First-principles data

Within r2SCAN, CsReF6 [R-3] is found to have an electric field gradient (EFG) V_zz at cesium nuclei of -4.61 ×10²¹ V/m², a cesium electric field gradient (EFG) asymmetry parameter of 0.93, a size of the Cs NMR quadrupolar coupling C_Q of 0.382 MHz, a highest Cs NQR frequency of 0.074 MHz, an electric field gradient (EFG) V_zz at rhenium nuclei of -32.2 ×10²¹ V/m² and a rhenium electric field gradient (EFG) asymmetry parameter of 0.08.

LaScAu4In2 [R-3m] was studied in r2SCAN, where its ε_1 at 633 nm equals -11 and its ε″(633 nm) equals 13.

Within r²SCAN+U shifted to the HSE06 gap, Ca2CoIrO6 [P21/c] is found to have a theoretical onset energy in excess of the band gap E_g of 0.04 eV, a direct absorption onset at α = 10 μm⁻¹ of 1.63 eV, an α_dir(589 nm) of 40 per μm and an ideal solar cell efficiency for a 0.5 μm thick absorber with direct absorption only of 30.6 %.

Ir2Mg3Y3Zn [No. 189] was studied in r2SCAN, where its average volume per atom equals 21.0 Å3/atom.

Y6C2PS3 [C2/m] was studied in r2SCAN, where its formation energy equals -1.74 eV per atom.

ordered Pd2Sb0.5As0.5 [No. 36] was studied in r2SCAN, where its avg. Bader charge (Pd) equals -0.16 e, its avg. Bader charge (Sb) equals 0.56 e and its avg. Bader charge (As) equals 0.10 e.

ScV2Ru3 [P4/mmm] was studied in r2SCAN, where its bulk elastic modulus equals 213 GPa.

Within r²SCAN+U, Ba2Eu3Cu2Mn2O12 [I4/mmm] is found to have a magnetization M of 0.00 μ_B/atom.

Within r²SCAN+rVV10, Ba2PaAs3 [C2/m] is found to have a mean Bader atomic volume of barium of 28.6 Å^3, a mean Bader atomic volume of protactinium of 22.4 Å^3 and a mean Bader atomic volume of arsenic of 36.9 Å^3.

Within r2SCAN, BaF6Ga [No. 166] is found to have a Curie point of 92 K, a T_MF of 164 K, a Weiss constant θ of 164 K and a width of the magnon spectrum of 947 meV.

Within r2SCAN, La2Pd4PtSn3 [No. 115] is found to have a reflectivity for light of wavelength 450 nm of 45 %, a reflectivity for light of wavelength 550 nm of 52 %, a reflectivity for light of wavelength 633 nm of 53 % and a reflectivity for light of wavelength 650 nm of 52 %.

Au2FePd3 [No. 65] was studied in r2SCAN, where its magnetization equals 0.53 T and its spin polarization ratio at the Fermi level equals -44 %.

NTiV2 [No. 129] was studied in r2SCAN, where its electric field gradient (EFG) V_zz at titanium nuclei equals -1.66 ×10²¹ V/m², its titanium electric field gradient (EFG) asymmetry parameter equals 0.51, its size of the Ti NMR quadrupolar coupling C_Q equals 9.94 MHz, its highest Ti NQR frequency equals 2.07 MHz, its electric field gradient (EFG) V_zz at nitrogen nuclei equals -1.08 ×10²¹ V/m² and its nitrogen electric field gradient (EFG) asymmetry parameter equals 0.24.

Within r²SCAN+rVV10 shifted to the HSE06 gap, GeS4Tl2Zn [No. 121] is found to have a n_⊥c (λ = 589 nm) of 2.92 and a refractive index along the c axis at 589 nm of 3.20.

Within r²SCAN shifted to the HSE06 gap, FrO8PtS2 [No. 2] is found to have a n(0) of 1.93, an ε_inf of 3.71, a n(589 nm) of 2.23, a long-wavelength Δn of 0.419, an optical anisotropy Δn (589 nm) of 0.800 and a direct absorption onset at α = 1 μm⁻¹ of 1.83 eV.

Within r²SCAN+rVV10, BaBi3Sc [No. 57] is found to have an average volume per atom of 33.6 Å3/atom.

Within r²SCAN+rVV10, Ac3US7 [Cmcm] is found to have a S 3p PDOS per atom integrated over occupied states of 4.5 and a centroid of the occupied S 3p PDOS (E_VBM = 0) of -1.87 eV.

Within r2SCAN, AgIn4MnS8 [No. 160] is found to have a magnetization of 0.15 T and a spin polarization ratio at the Fermi level of 100 %.

Within r2SCAN, Ba4Au3Ge [Pmm2] is found to have a spectral extent of optical hyperbolicity of 0.00 eV and a mean ε2 over 800–2500 nm (interband only, no Drude term) of 23.

Within r2SCAN, Ba2Ga2Sn3 [No. 12] is found to have a size of the Ga NMR quadrupolar coupling C_Q of 25.9 MHz and a highest Ga NQR frequency of 13.0 MHz.

Within r2SCAN, AuPtSr2 [No. 11] is found to have a ratio of absorption cross-section to particle volume for a small sphere suspended in water at wavelengths of 400 to 700 nm of 17 μm²/μm³ and a ratio of absorption cross-section to particle volume for a small sphere suspended in water at wavelengths of 700 to 1350 nm of 12 μm²/μm³.

Cu2PtSc3 [No. 164] was studied in r2SCAN, where its density of states at the Fermi energy including spin-orbit interaction equals 0.61 per eV per atom and its E_coh (SOC) equals 4.81 eV per atom.

Within r2SCAN, B2CCa2Ru2 [No. 12] is found to have an electric field gradient (EFG) V_zz at calcium nuclei of -1.48 ×10²¹ V/m², a calcium electric field gradient (EFG) asymmetry parameter of 0.18, a size of the Ca NMR quadrupolar coupling C_Q of 1.46 MHz, a highest Ca NQR frequency of 0.311 MHz, an electric field gradient (EFG) V_zz at ruthenium nuclei of 9.21 ×10²¹ V/m² and a ruthenium electric field gradient (EFG) asymmetry parameter of 0.06.

Within r²SCAN+SOC, silver metasilicate [No. 19] is found to have a spin-splitting energy ΔE (VB) of 3 meV and a magnitude of the conduction-band spin splitting of 0.00 meV.